Calculated properties

Crystal  Method  Remark  ΔG (700 K, 1 bar) [kJ/mol]
gas-phase reaction [ZnMe(NMe2)]2 → 2 ZnMe(NMe2)  ωB97M-V//PBE0-D3(BJ)  not checked against measurements  -4